Computed values

Calculations on C8H6CrSe4 in No. 2 with r²SCAN+rVV10 (remark: doubtful) yield a hole conductivity effective mass (directional harmonic mean) of 2.413 m_e. With r2SCAN meta-GGA, we obtain for normal spinel magnesium aluminate a hole conductivity effective mass (directional harmonic mean) of 2.668 m_e. Calculations on Pb3Zn3Se4Te2 in No. 156 with DFT (PBEsol) (remark: doubtful: the gap is so narrow that the bands may be inverted) yield a hole conductivity effective mass (directional harmonic mean) of 0.311 m_e. Calculations on C6H6IAs in No. 11 with r²SCAN+D3(BJ) (remark: doubtful) yield a hole conductivity effective mass (directional harmonic mean) of 2.989 m_e. Calculations on SrHOCl in No. 186 (biaxial ε∥ = +0.75%, (11-20) plane) with mBJ (remark: doubtful) yield a hole conductivity effective mass (directional harmonic mean) of 8.751 m_e. With BLYP, we obtain for ScY2AlGaN5 in No. 8 a hole conductivity effective mass (directional harmonic mean) of 1.956 m_e. Calculations on La2CdS4 in No. 227 with r2SCAN meta-GGA yield a hole conductivity effective mass (directional harmonic mean) of 0.865 m_e. With PBEsol+D3(BJ), we obtain for C6H2B2Cl2O4 in No. 2 (under an applied pressure of 2 GPa) (remark: doubtful) a hole conductivity effective mass (directional harmonic mean) of 1.455 m_e. With r²SCAN+D3(BJ), we obtain for InSbS3 in No. 156 (fixed InSbSe3 cell) a hole conductivity effective mass (directional harmonic mean) of 0.793 m_e. With DFT (PBEsol), we obtain for ZrTi2Pt3Si3 in No. 156 (biaxial ε∥ = -2%, (0001) plane) a hole conductivity effective mass (directional harmonic mean) of 0.674 m_e, a strain energy per atom of 14.16 meV/atom and an average in-plane normal stress (+ tensile, − compressive) of -6.554 GPa. With DFT-LDA, we obtain for Ba2Bi2O5 in No. 14 (+0.75% uniaxial deformation along [010]) a hole conductivity effective mass (directional harmonic mean) of 1.466 m_e. Calculations on KB2SbO6 in R-3 with DFT-LDA (remark: doubtful) yield a hole conductivity effective mass (directional harmonic mean) of 3.080 m_e.